{"formula": "γ-H4NI", "case": "sheet, 1L", "xc": "r²SCAN+D3(BJ)", "CBM depth below vacuum [eV]": 1.9}
{"formula": "Ag3BrI2(010)", "sg": "Imm2, orthorhombic", "case": "t_film = 13.5 Å", "xc": "HSE", "CBM depth below vacuum [eV]": 4.0}
{"formula": "BaMgS2", "sg": "Pmmn", "case": "(001) surface, 9.4 Å film", "xc": "r²SCAN+D4+SOC", "CBM depth below vacuum [eV]": 1.9}
{"formula": "HgP2(100)", "sg": "P43212, tetragonal", "case": "t_film = 7.9 Å", "xc": "GGA-PBEsol", "CBM depth below vacuum [eV]": 4.7}
{"formula": "SnInBr3(11-20)", "sg": "R-3, rhombohedral", "case": "t_film = 7.8 Å", "xc": "HLE17", "CBM depth below vacuum [eV]": 4.2}
{"formula": "ZnCu2I4(101)", "sg": "I-42m, tetragonal", "case": "t_film = 21.3 Å", "xc": "sX-LDA", "CBM depth below vacuum [eV]": 3.4}
{"formula": "HgSnSe2", "sg": "R3m, rhombohedral", "case": "sheet, N = 2 layers", "xc": "r²SCAN+D3(BJ)", "remark": "doubtful", "CBM depth below vacuum [eV]": 4.2}
{"formula": "InLiI4O12", "case": "sheet", "xc": "r²SCAN+D3(BJ)-ATM", "CBM depth below vacuum [eV]": 3.5}
{"formula": "Zn4HgTe5(010)", "sg": "Imm2, orthorhombic", "case": "t_film = 10.9 Å", "xc": "HSE", "CBM depth below vacuum [eV]": 3.6}
{"formula": "NiRb4O4(010)", "sg": "C2/m, monoclinic", "case": "t_film = 6.3 Å", "xc": "GGA-PBEsol", "CBM depth below vacuum [eV]": 1.2}
{"formula": "Bi2ZnCaBa(100)", "sg": "Cmc21, orthorhombic", "case": "t_film = 9.5 Å", "xc": "DFT-LDA", "CBM depth below vacuum [eV]": 3.0}
{"formula": "CsCdAs", "sg": "P4/nmm", "case": "(100) surface, 6.9 Å film", "xc": "HSE", "CBM depth below vacuum [eV]": 2.5}